First-principles data

At the r2SCAN+rVV10 level, As$_{2}$TeSe$_{6}$ [C2/m, monoclinic] shows an ω$_{p}$ of 3.71 eV, a root mean square (RMS) electron velocity on the Fermi surface of 5.52 ×10⁵ m/s, a λ × ρ$_{0}$ of 20.3 ×10⁻¹⁶ Ω m², an ω$_{p}$,min of 3.13 eV, a ħω_p (max) of 3.99 eV and a ρλ along the most favorable axis of 18.0 ×10⁻¹⁶ Ω m². At the r²SCAN level, Cu$_{3}$FeS$_{8}$ [R-3, rhombohedral] shows an ω$_{p}$ of 3.34 eV, a root mean square (RMS) electron velocity on the Fermi surface of 4.26 ×10⁵ m/s, a λ × ρ$_{0}$ of 19.8 ×10⁻¹⁶ Ω m², an ω$_{p}$,min of 3.24 eV, a ħω_p (max) of 3.39 eV and a ρλ along the most favorable axis of 19.4 ×10⁻¹⁶ Ω m². According to r2SCAN+rVV10, TaNb$_{2}$Te$_{4}$S$_{2}$ [P3m1, trigonal] has an ω$_{p}$ of 1.77 eV, a root mean square (RMS) electron velocity on the Fermi surface of 2.20 ×10⁵ m/s, a λ × ρ$_{0}$ of 42.5 ×10⁻¹⁶ Ω m², an ω$_{p}$,min of 0.41 eV, a ħω_p (max) of 2.15 eV and a ρλ along the most favorable axis of 29.4 ×10⁻¹⁶ Ω m². At the r²SCAN level, TiPtIn [P-62m, hexagonal] shows an ω$_{p}$ of 2.51 eV, a root mean square (RMS) electron velocity on the Fermi surface of 4.64 ×10⁵ m/s, a λ × ρ$_{0}$ of 38.2 ×10⁻¹⁶ Ω m², an ω$_{p}$,min of 0.35 eV, a ħω_p (max) of 4.33 eV and a ρλ along the most favorable axis of 13.0 ×10⁻¹⁶ Ω m². According to r²SCAN, Nb$_{2}$N$_{3}$ [Pnma, orthorhombic] has an ω$_{p}$ of 2.62 eV, a root mean square (RMS) electron velocity on the Fermi surface of 3.35 ×10⁵ m/s, a λ × ρ$_{0}$ of 25.2 ×10⁻¹⁶ Ω m², an ω$_{p}$,min of 1.68 eV, a ħω_p (max) of 3.54 eV and a ρλ along the most favorable axis of 13.8 ×10⁻¹⁶ Ω m². According to r²SCAN, LaBi2O6 [P-31m] has an ω$_{p}$ of 1.62 eV, a root mean square (RMS) electron velocity on the Fermi surface of 1.98 ×10⁵ m/s, a λ × ρ$_{0}$ of 40.4 ×10⁻¹⁶ Ω m², an ω$_{p}$,min of 0.73 eV, a ħω_p (max) of 1.91 eV and a ρλ along the most favorable axis of 30.0 ×10⁻¹⁶ Ω m². At the r²SCAN level, Ba$_{4}$PdZn$_{3}$ [Pmm2, orthorhombic] shows an ω$_{p}$ of 2.58 eV, a root mean square (RMS) electron velocity on the Fermi surface of 3.21 ×10⁵ m/s, a λ × ρ$_{0}$ of 26.4 ×10⁻¹⁶ Ω m², an ω$_{p}$,min of 1.45 eV, a ħω_p (max) of 3.00 eV and a ρλ along the most favorable axis of 20.0 ×10⁻¹⁶ Ω m². At the r²SCAN level, LiEu$_{4}$B$_{3}$N$_{6}$ [Im-3m, cubic] shows an ω$_{p}$ of 0.82 eV, a root mean square (RMS) electron velocity on the Fermi surface of 2.02 ×10⁵ m/s, a λ × ρ$_{0}$ of 198 ×10⁻¹⁶ Ω m² and a degree of spin polarization of the current of 100 %.